DFT results

| Formula | Symmetry | Method | B0 [GPa] |
|---|---|---|---|
| hexagonal Nb2RhV3 | P63/mmc | r2SCAN meta-GGA | 215 |